First-principles data

Trimethylindium adsorbed on a full inhibitor layer of aniline (bound by aniline → C6H6N* + ½ H2; 4.5 per nm²), less one molecule per cell, on bare TiN(100) (1.78 nm² cell) was studied in rev-vdW-DF2//r2SCAN+rVV10 (remark: not checked against measurements), where its energy of molecular adsorption, with negative values meaning bound equals -0.81 eV.

Within r2SCAN+rVV10, RuO4 adsorbed on a full inhibitor layer of butyltrihydroxysilane (bound by Si(nBu)(OH)3 → SiC4H11O3* + ½ H2; 5.4 per nm²) on clean Cu(111) (surface cell area 1.48 nm²) (remark: not checked against measurements; the reference layer relaxed to a lower form) is found to have an energy of molecular adsorption, with negative values meaning bound of -0.57 eV.

Within ωB97M-V//r2SCAN+rVV10, tetrakis(dimethylamido)hafnium adsorbed on a full inhibitor layer of butanoic acid (bound by nPrCOOH + OH* → C4H7O2* + H2O; 5.0 per nm²), less one molecule per cell, on a-HfO₂ with a surface OH coverage of 6.7 per nm² (surface cell area 1.19 nm²) (remark: not checked against measurements; one patch of a glass that a learned potential made) is found to have an energy of molecular adsorption, with negative values meaning bound of -1.00 eV.

Within rev-vdW-DF2//r2SCAN+rVV10, H2 adsorbed on a full inhibitor layer of trimethoxy(propyl)silane (bound by Si(nPr)(OMe)3 + H* → SiC5H13O2* + CH4O; 2.0 per nm²) on amorphous WO₃ surface bearing 4.1 OH groups per square nanometer, a model of the native oxide on W metal (surface cell area 1.46 nm²) (remark: r2SCAN+rVV10 missed its lab check on layers' densities and losses; one patch of a glass that a learned potential made) is found to have an energy of molecular adsorption, with negative values meaning bound of -0.06 eV.

Within optB88-vdW//r2SCAN+rVV10, HfCl4 adsorbed on a full inhibitor layer of aniline (bound by aniline → C6H6N* + ½ H2; 2.4 per nm²), less one molecule per cell, on clean Ta(110) (surface cell area 1.23 nm²) (remark: not checked against measurements) is found to have an energy of molecular adsorption, with negative values meaning bound of -3.02 eV.

Within HSE06-D3(BJ)//r2SCAN+rVV10, MoO2Cl2 adsorbed on a full inhibitor layer of pinacolborane (bound by HBpin + H* → BC6H12O2* + H2; 2.7 per nm²) on amorphous Al2O3 with 7.2 OH per nm² (1.11 nm² cell) (remark: not checked against measurements; one patch of a glass that a learned potential made; the slab has a lower form) is found to have an energy of molecular adsorption, with negative values meaning bound of -0.71 eV.

Within HSE06-D3(BJ)//r2SCAN+rVV10, tetrakis(dimethylamido)hafnium adsorbed on a full inhibitor layer of 1,2-ethanedithiol (bound by ethanedithiol + NH2* → C2H5S2* + NH3; 3.4 per nm²), less one molecule per cell, on amorphous Si₃N₄ surface with 4.3 NH₂ nm⁻² and 4.3 NH nm⁻² (surface cell area 1.16 nm²) (remark: not checked against measurements; one patch of a glass that a learned potential made; the reference layer relaxed to a lower form; the slab has a lower form) is found to have an energy of molecular adsorption, with negative values meaning bound of -1.03 eV.

Within rev-vdW-DF2//r2SCAN+rVV10, MoO2Cl2 adsorbed on a full inhibitor layer of iodoethane (bound by EtI → C2H5* + I*; 2.6 per nm²), less one molecule per cell, on clean Mo(110) (surface cell area 1.54 nm²) (remark: not checked against measurements; its electronic state is in doubt) is found to have an energy of molecular adsorption, with negative values meaning bound of -3.30 eV.

Within optB88-vdW//r2SCAN+rVV10, dicarbonyl(methylcyclopentadienyl)(nitrosyl)molybdenum adsorbed on a full inhibitor layer of aniline (bound by aniline → C6H6N* + ½ H2; 2.7 per nm²), less one molecule per cell, on clean W(110) (surface cell area 1.48 nm²) (remark: not checked against measurements) is found to have an energy of molecular adsorption, with negative values meaning bound of -1.17 eV.

MoO2Cl2 adsorbed on a full inhibitor layer of acetylacetone (enol) (bound by Hacac + OH* → C5H7O2* + H2O; 2.8 per nm²), less one molecule per cell, on wurtzite-structure (B4) CoO(0001) with 5.7 bridging OH per nm², standing in for the native oxide of cobalt (surface cell area 1.40 nm²) was studied in HSE06-D3(BJ)//r2SCAN+rVV10 (remark: not checked against measurements; includes a rearrangement of the surface), where its energy of molecular adsorption, with negative values meaning bound equals -3.30 eV.

Bis(cyclopentadienyl)ruthenium adsorbed on Ru(0001) precovered with one monolayer of H in threefold fcc hollows (surface cell area 1.01 nm²) was studied in RPBE//r2SCAN+rVV10 (remark: not checked against measurements), where its energy of molecular adsorption, with negative values meaning bound equals 0.25 eV.

Within HSE06-D3(BJ)//r2SCAN+rVV10, bis(ethylbenzene)molybdenum adsorbed on OH-passivated 4H-SiC(0001) (one Si–OH bond per topmost Si) (surface cell area 0.98 nm²) (remark: not checked against measurements; an electron probably moves on adsorption; on the hexagonally stacked one of this polytype's two terraces) is found to have an energy of molecular adsorption, with negative values meaning bound of -0.95 eV.

Within rev-vdW-DF2//r2SCAN+rVV10, GeCl4 adsorbed on Si₀.₅Ge₀.₅(100)-(2×1):Cl (1 Cl per dimer atom) (surface cell area 1.22 nm²) (remark: not checked against measurements; one random arrangement of the alloy) is found to have an energy of molecular adsorption, with negative values meaning bound of -0.27 eV.

SiH2I2 adsorbed on a full inhibitor layer of (dimethylamino)trimethylsilane (bound by SiMe3(NMe2) + H* → SiC3H9* + C2H7N; 2.8 per nm²) on amorphous SiO2 with 4.1 OH per nm² (1.45 nm² cell) was studied in ωB97M-V//r2SCAN+rVV10 (remark: not checked against measurements; one patch of a glass that a learned potential made; the slab has a lower form), where its energy of molecular adsorption, with negative values meaning bound equals -0.50 eV.

Within r2SCAN+rVV10, H2O adsorbed on a full inhibitor layer of acetic acid (bound by AcOH + OH* → C2H3O2* + H2O; 3.8 per nm²) on amorphous-like RuO₂ layer on Ru(0001) with 3.8 surface OH per nm² (modelling Ru's native oxide) (surface cell area 1.57 nm²) (remark: this method missed its lab check on layers' densities and losses; one patch of a glass that a learned potential made) is found to have an energy of molecular adsorption, with negative values meaning bound of -1.34 eV.

Within rev-vdW-DF2//r2SCAN+rVV10, H2O adsorbed on a full inhibitor layer of ethanol (bound by EtOH + OH* → C2H5O* + H2O; 3.4 per nm²) on amorphous MoO3 with 4.1 OH per nm² (a model of molybdenum's native oxide) (1.46 nm² cell) (remark: r2SCAN+rVV10 missed its lab check on layers' densities and losses; one patch of a glass that a learned potential made) is found to have an energy of molecular adsorption, with negative values meaning bound of -0.35 eV.

Within HSE06-D3(BJ)//r2SCAN+rVV10, bis(cyclopentadienyl)ruthenium adsorbed on Si(100)-2×1 fully covered by H–Si–Si–OH dimers with the same orientation along the row (surface cell area 1.18 nm²) (remark: not checked against measurements) is found to have an energy of molecular adsorption, with negative values meaning bound of -0.88 eV.

Bis(cyclopentadienyl)ruthenium adsorbed on NH₂/OH/NH-terminated amorphous Si₂N₂O (1.7, 3.4 and 3.4 groups/nm², respectively) (surface cell area 1.18 nm²) was studied in r2SCAN+rVV10 (remark: not checked against measurements; one patch of a glass that a learned potential made; the slab has a lower form), where its energy of molecular adsorption, with negative values meaning bound equals -0.81 eV.

MoO2Cl2 adsorbed on W-terminated WC(0001), bare (surface cell area 0.88 nm²) was studied in optB88-vdW//r2SCAN+rVV10 (remark: not checked against measurements; a bond of the adsorbed molecule is much longer than in the gas; a lower, reacted state exists; a structure isn't fully relaxed), where its energy of molecular adsorption, with negative values meaning bound equals -4.09 eV.

SiHCl3 adsorbed on Ge(100)-(2×1), with one H on each dimer atom (1.28 nm² cell) was studied in optB88-vdW//r2SCAN+rVV10 (remark: not checked against measurements), where its energy of molecular adsorption, with negative values meaning bound equals -0.40 eV.

H2O adsorbed on a full inhibitor layer of butanal (bound by butanal → C4H7O* + H*; 3.8 per nm²) on bare C54-TiSi2(001) (1.57 nm² cell) was studied in optB88-vdW//r2SCAN+rVV10 (remark: r2SCAN+rVV10 missed its lab check on layers' densities and losses; the slab has a lower form), where its energy of molecular adsorption, with negative values meaning bound equals -0.53 eV.

H2 adsorbed on a full inhibitor layer of ethanol (bound by EtOH + OH* → C2H5O* + H2O; 4.7 per nm²) on a-Ta₂O₅ with a surface OH coverage of 4.7 per nm² (surface cell area 1.27 nm²) was studied in optB88-vdW//r2SCAN+rVV10 (remark: r2SCAN+rVV10 missed its lab check on layers' densities and losses; one patch of a glass that a learned potential made; the slab has a lower form), where its energy of molecular adsorption, with negative values meaning bound equals -0.12 eV.

Within r2SCAN+rVV10, HfCl4 adsorbed on a full inhibitor layer of 3-hexyne (bound by hexyne + H* → C6H11*; 2.8 per nm²) on Cu₂O(100) slab with 5.6 bridge-bonded OH per nm² (native Cu oxide model) (surface cell area 1.43 nm²) (remark: not checked against measurements; includes a rearrangement of the surface; it binds more strongly between the inhibitors) is found to have an energy of molecular adsorption, with negative values meaning bound of -1.50 eV.

MoCl5 adsorbed on a full inhibitor layer of butanethiol (bound by BuSH → C4H9S* + H*; 3.6 per nm²), less one molecule per cell, on bare CoSi₂(111) slab with a Si-Co-Si top trilayer (surface cell area 1.10 nm²) was studied in rev-vdW-DF2//r2SCAN+rVV10 (remark: not checked against measurements), where its energy of molecular adsorption, with negative values meaning bound equals -1.97 eV.